Q: What does revTPSS give for orthorhombic NbV2Ir5 (No. 38) (remark: doubtful: it includes the strain energy of another functional's geometry)?
A: The mixing enthalpy with respect to Amm2 V3Ir5 and Amm2 Nb3Ir5 is 9.443 meV atom⁻¹.